Calculations on orthorhombic Ba2Cu2PdO5 [Cmmm] with r²SCAN yield a net spin moment of 0.0 μB per atom.
Calculations on triclinic VIOF6 [P-1] with r²SCAN+D4 yield a formation enthalpy of -2.2 eV per atom.
With HSE, we obtain for trigonal Cs3Rb4K2As3 [P-3m1] a B (HSE06) of 14 GPa, a HSE06 shear modulus G of 7 GPa and an E (HSE06) of 17 GPa.
Calculations on hexagonal CaCu2 [P6/mmm] with r²SCAN yield a net spin moment of 0.0 μB per atom.
With optB86b-vdW, we obtain for orthorhombic Li(NH3)I [Cmc21] a formation enthalpy of -0.7 eV per atom.
With r²SCAN+U+rVV10, we obtain for trigonal VO [P3m1] a maximum local moment m_max of 2.17 μB, a saturation magnetic polarisation Js of 0.00 T and a ferromagnetic stabilization energy relative to the lowest competing magnetic order of -310 meV per magnetic atom.
With r²SCAN, we obtain for orthorhombic Ca2PtGa [Amm2] a net spin moment of 0.0 μB per atom.
Calculations on KNiCrF6 [F-43m] (start: r²SCAN) with DFT (r²SCAN) yield an energy gap Eg of the r²SCAN calculation used as input to G₀W₀ of 2.76 eV.
Calculations on SrBiCrTcO6 [R3] with r²SCAN+U yield a net spin moment of 0.0 μB per atom.
Calculations on monoclinic KRe3O2N4 [Cm] with r²SCAN+rVV10 yield a formation enthalpy of -0.6 eV per atom.
Calculations on rhombohedral Co3Al3Cr2O12 [R3] with r²SCAN yield a ρ_calc of 5.24 g cm⁻³, a ΔE vs. competing phases of 30 meV per atom and an E_coh of 5.62 eV per atom.
With HSE, we obtain for monoclinic NaMoO2 [C2/m] an Eg (HSE06) of 2.34 eV.
With r²SCAN, we obtain for spinel ZnFeCrO4 [Imma] a mean atomic volume of 10 Å^3/atom.
Calculations on orthorhombic UCoNi [Cmcm] with r²SCAN yield a formation enthalpy of -0.2 eV per atom.
With r²SCAN, we obtain for W4ReSi3 [I4/mcm] a Fermi-level density of states normalized to its average on the fuller side of 0.98 and an avg. density of states g(E) (fuller side) of 0.65 per eV per atom.
Calculations on tetragonal Tl2CdHfSe4 [I-42m] with r²SCAN+rVV10 yield a mean atomic volume of 28 Å^3/atom.